a-InGaZnO4 model prepared by cooling at 270 K/ps, O atom (bonded to 1 In and 3 Zn; 3.21 Å from the defect) at an O vacancy holding one H (charge -1; as H on metal; the missing O was bonded to 2 In and 1 Ga; nearest metals Zn at 1.7 Å, In at 2.0 Å, In at 2.5 Å, Zn at 3.0 Å and Ga at 3.5 Å) by LAK on r²SCAN geometries (remark: such values missed their lab check; a learned potential made the glass; it may ionize in a larger cell; metals trap two of the electrons, and in HSE06 such forms are almost never as stable as charge +1; the sign means little, as η is near 1) → ¹⁷O quadrupolar coupling constant C_Q 2.10 MHz